{"formula": "(101)-oriented ZnNiHf2N surface", "sg": "P4/nmm", "case": "13.0 Å film", "xc": "r2SCAN+rVV10", "remark": "doubtful: it includes the strain energy of another functional's geometry", "surface energy per unit area [J/m²]": 2.20}
{"formula": "(11-20)-oriented Cu2Ca2PAs surface", "sg": "P-6m2", "case": "6.1 Å film", "xc": "optB86b-vdW", "calculated bandgap energy [eV]": 0.39}
{"formula": "(10-11)-oriented GaIn2Sr4 surface", "sg": "R-3m", "case": "4.8 Å film", "xc": "BEEF-vdW", "work function φ [eV]": 2.66}
{"formula": "Pd2PtMg", "sg": "P4/mmm", "case": "Zn substituting for Pd, 1 in 16", "xc": "HSE", "ΔE_sub [eV]": -0.89}